Calculated properties

| Formula | Space group | Case | Method | Remark | Result |
|---|---|---|---|---|---|
| Ru5V4Zr | P4/mmm, No. 123 | (110) face, 8.4 Å thick | r2SCAN+D3(BJ) | - | surface energy σ 3.01 J/m2 |
| Ge8SiSn3 | P3m1, No. 156 | As_Si center, 1 of 4 replaced | PBEsol+D3(BJ) | doubtful: it includes the strain energy of another functional's geometry | substitution energy 0.20 eV |
| VMo3Ge5Si3 | Pm | neutral V-on-Mo antisite (site 1 of 3), 24-atom cell | r2SCAN+SOC | - | density of states N(E) averaged over approximately EF ± 0.4 eV 0.338 states/eV per atom |
| CoAg2Cu | Pmm2 | Zn substituting for Cu, 1 in 8 | DFT (r2SCAN) | doubtful: the cells may be in different spin or electronic states, so their differences needn't come from the stated change | density of states N(E) averaged over approximately EF ± 0.4 eV 0.410 states/eV per atom; spin polarization P close to the Fermi level -31.64 %; M_tot per cell 15.36 μB; largest local spin magnetic moment μ_spin 2.001 μB |
| GaInN2 | - | slab model of the (100) surface, t_film ≈ 8 Å, surface ∥ parent {11-20}_hex, Al replacing the outermost In | DFT (PBEsol) | - | ionization energy 5.58 eV |
| Mg2Rh | Cmcm, No. 63 | - | DFT (PBEsol) | - | density of states N(E) averaged over approximately EF ± 0.2 eV 0.282 states/eV per atom; polycrystalline shear modulus in the Voigt-Reuss-Hill approximation 43.85 GPa; E_Hill 113.1 GPa; ν (Hill average) 0.290; isotropic aggregate VP 5.340 km s⁻¹; polycrystalline transverse sound velocity 2.906 km s⁻¹ |
| Ni3Zn2Zr | P-3m1, No. 164 | (10-10) face, 7.2 Å thick | r2SCAN+rVV10 | - | workfunction 3.52 eV |
| MoV8 | I4/mmm, No. 139 | (101) face, 5.6 Å thick | DFT (r2SCAN) | - | surface energy σ 2.89 J/m2 |
| BrClO2Tl2 | Pmm2, No. 25 | isolated sheet, 2 monolayers | HSE06+D3 | doubtful | ionization energy 8.26 eV |
| NbO6ScSr2 | P21/c, No. 14 | Cl_O center (site 2 of 3), 1 of 24 replaced | DD-RSH-CAM | doubtful | M_tot per cell 0.250 μB; largest local spin magnetic moment μ_spin 0.067 μB |
| SrAg3Ga2 | C2/m | (100) surface, 14.8 Å film | DFT (PBEsol) | - | workfunction 3.39 eV |
| In3Ni | P42/mnm, No. 136 | (100) face, 6.8 Å thick | hybrid DFT (HSE06) | doubtful: it includes the strain energy of another functional's geometry | surface energy σ 0.82 J/m2 |
| La2Sb | Pnma | (100) surface, 10.3 Å film | hybrid DFT (HSE06) | - | density of states N(E) averaged over approximately EF ± 0.2 eV 0.866 states/eV per atom |
| GeI2Sr4Te | P2/m, No. 10 | P_Ge center, 1 of 4 replaced | hybrid DFT (HSE06) | - | calculated largest gap near EF 0.679 eV; calculated ε(lowest unoccupied) − ε(highest occupied) 0.000 eV |
| La5SnTe4 | I4/m, No. 87 | (110) face, 14.4 Å thick | DFT (r2SCAN) | - | surface energy σ 0.62 J/m2 |
| α-iron disilicide | - | Ag_Si center, 1 of 16 replaced | DFT (PBEsol) | - | substitution energy 1.70 eV |